According to PET-MAD-S 1.6 (machine-learned potential), L1₂-ordered AgPt$_{3}$ has a mixing energy relative to Pt and Ag in the Fm$\bar{3}$m structure of 10.32 meV per atom.
According to PET-OMAD-S (machine-learned potential), tetragonal AgPt (No. 123) (remark: doubtful: the cell and its end members may not have kept one structure) has a mixing energy relative to Pt and Ag in the Fm$\bar{3}$m structure of 67.57 meV per atom.